First-principles data

amorphous SiC:H dielectric whose H atomic fraction is 42% (represented by Si₄₀C₄₄H₆₀), reaction Si-CH3 + HF → Si-F + CH4 of one molecule with one Si-CH3 bond, at one 1.86 Å bond picked as typical, with the attacked Si bonded to 4 C, and the leaving C to 3 H and 1 Si at angles of 107°, 113° and 114° to the bond, before the molecule comes
functional: r2SCAN+rVV10
remark: the glass is a bond-switching model
attacked-Si Bader charge: 2.75 e
Bader charge on the leaving C atom: -0.76 e

organosilicate glass (SiCOH) with two methyl groups to three Si (modelled as Si27C18O45H54), reaction Si-CH3 + H2 → Si-H + CH4 of one molecule with one Si-CH3 bond, at one 1.84 Å bond picked for a low product, with the attacked Si bonded to 3 O and 1 C, and the leaving C to 3 H and 1 Si at angles of 107°, 112° and 113° to the bond, in the product
functional: r2SCAN+rVV10
remark: the glass is a bond-switching model
attacked-Si Bader charge: 3.13 e
net atomic charge of the molecule's attacking H from Bader analysis: -0.67 e

non-crystalline SiCN hydrogenated to 39 at.% H (cell formula Si₃₆N₂₂C₂₈H₅₄), reaction Si-C + H2 → Si-H + H-C of one molecule with one Si-C bond, at one 1.85 Å bond picked as typical, with the attacked Si bonded to 1 H, 1 N and 2 C, and the leaving C to 1 H and 3 Si at angles of 106°, 110° and 116° to the bond, with the molecule beside it, before it reacts
functional: r2SCAN+rVV10
remark: the glass is a bond-switching model
attacked-Si Bader charge: 2.83 e
Bader charge on the leaving C atom: -2.09 e
net atomic charge of the molecule's attacking H from Bader analysis: 0.02 e
transferred-H Bader charge: -0.04 e